{"compound": "NbPt3SSe7", "space_group": "#6", "method": "r2SCAN+D3(BJ)-ATM", "remark": "doubtful: it relaxed to a cell whose proportions differ from the given one's by over 8%", "D(E) averaged from about 0.4 eV below to about 0.4 eV above EF [states/eV per atom]": 0.282}
{"compound": "Be2NiZnAl2", "space_group": "Pm", "method": "DFT-PBE", "D(E) averaged from about 0.4 eV below to about 0.4 eV above EF [states/eV per atom]": 0.327}
{"compound": "Nb3AsP2", "space_group": "#8", "system": "(010) biaxial strain, ε = +2%", "method": "DFT (LDA)", "remark": "doubtful: the average over energy may be far from the value at the Fermi level itself, and can even change the other way", "D(E) averaged from about 0.4 eV below to about 0.4 eV above EF [states/eV per atom]": 0.327}
{"compound": "HfZrTa2Te8", "space_group": "P2/m", "system": "-1.2% uniaxial strain along [010]", "method": "PBE+D3(BJ)", "D(E) averaged from about 0.4 eV below to about 0.4 eV above EF [states/eV per atom]": 0.479, "E_strained − E_unstrained [meV atom⁻¹]": 1.076, "uniaxial stress (tension positive) [GPa]": -1.100}
{"compound": "Ga2YB3As6", "space_group": "#156", "method": "DFT (LDA)", "D(E) averaged from about 0.4 eV below to about 0.4 eV above EF [states/eV per atom]": 0.484}
{"compound": "TaSSe", "space_group": "#186", "method": "DFT-PBE", "remark": "doubtful", "D(E) averaged from about 0.4 eV below to about 0.4 eV above EF [states/eV per atom]": 0.634}
{"compound": "WTiAl10", "space_group": "P312", "method": "DFT-PBEsol", "remark": "doubtful", "D(E) averaged from about 0.4 eV below to about 0.4 eV above EF [states/eV per atom]": 0.471}
{"compound": "WMo6C7", "space_group": "#187", "system": "under 6 GPa pressure", "method": "DFT-PBEsol", "D(E) averaged from about 0.4 eV below to about 0.4 eV above EF [states/eV per atom]": 0.212}
{"compound": "Al4HfZrC5", "space_group": "R3m", "system": "+2.4% biaxial strain in the (0001) plane", "method": "vdW-DF2", "D(E) averaged from about 0.4 eV below to about 0.4 eV above EF [states/eV per atom]": 0.153}
{"compound": "NbWMo2Se8", "space_group": "P3m1", "system": "at 6 GPa", "method": "GFN1-xTB (tight binding)", "D(E) averaged from about 0.4 eV below to about 0.4 eV above EF [states/eV per atom]": 0.288}
{"compound": "W2MoVS8", "space_group": "#25", "method": "GFN1-xTB (tight binding)", "D(E) averaged from about 0.4 eV below to about 0.4 eV above EF [states/eV per atom]": 0.384, "arithmetic mean of the Voigt and Reuss shear moduli [GPa]": 26.31, "E_VRH [GPa]": 67.61, "Hill-averaged Poisson ratio": 0.285}
{"compound": "NbMoGe2Si2", "space_group": "#6", "method": "SCAN", "D(E) averaged from about 0.4 eV below to about 0.4 eV above EF [states/eV per atom]": 0.316}